Calculated properties

Within PET-OMAD-S (machine-learned potential), ZnSnN₂ (Pca2₁) is found to have an energy relative to the ordered Pna21 structure of 73.53 meV per atom.